{"compound": "antiperovskite PdCu3N", "system": "P_N center, 1 in every 7 substituted", "method": "PET-OMAD-S (machine-learned potential)", "substitution energy [eV]": -0.06}